At the r²SCAN level, Ca3Au4Bi (space group R-3m) shows a real part of the dielectric constant at a wavelength of 633 nm of -4.0 and an imaginary permittivity ε″ at 633 nm of 22.

According to r²SCAN, FeNi2ZnC (space group P4/mmm) has a real part of the dielectric constant at a wavelength of 633 nm of -2.1 and an imaginary permittivity ε″ at 633 nm of 16.

According to r²SCAN, tetragonal Co4ScSi2 (space group P42/mnm, no. 136) has a real part of the dielectric constant at a wavelength of 633 nm of -3.9 and an imaginary permittivity ε″ at 633 nm of 27.

At the r²SCAN level, orthorhombic Sn4Cu2SrBa (space group Amm2, no. 38) shows a real part of the dielectric constant at a wavelength of 633 nm of 1.8 and an imaginary permittivity ε″ at 633 nm of 16.